First-principles data

According to LDA, Nb2Ru in I4/mmm has a heat of formation of -0.16 eV per atom.
At the PBEsol level, InHf4N4 in I4/m shows a V/N of 14.0 Å³ per atom.
According to SevenNet-l3i5 (machine-learned potential), SrCa2LaNi in P4/mmm (under biaxial strain of -2.25% in the (100) plane, other dimensions fixed) has a ΔE vs. the undeformed cell of 9.642 meV per atom and an avg. in-plane stress (+ = tension) of -2.004 GPa.
At the PBEsol level, ordered Zr0.5Ti1.5N in Amm2 shows a calculated bandgap energy of 0.00 eV.